| crystal | space group | system | functional | density of states within about 0.2 eV of the Fermi level [states/eV per atom] | largest spin moment on one atom [μB] |
|---|---|---|---|---|---|
| Co2SrAs2 (101) surface | I4/mmm | t_film = 7.5 Å | DFT (PBE) | 0.539 | 0.005 |